formula & space group & system & functional & work function [eV] \\
\hline
CuSn2As3 & Cc & (010) surface, 18.7 Å film & DFT (LDA) & 4.8 \\
W-Ir-Co compound WIr$_{3}$Co$_{2}$ & No. 12 & (110) face, d$_{slab}$ = 5.1 Å & DFT-PBEsol & 4.8 \\